First-principles data

Within r2SCAN meta-GGA, Ba4MnNb3O12 in Im-3m, #229 is found to have a largest site-resolved magnetic moment of 4.13 μB, a magnetization of 0.17 T, an absolute value of the spin polarization at EF of 100 % and an E(lowest non-FM order) − E(FM) of 18 meV per magnetic atom.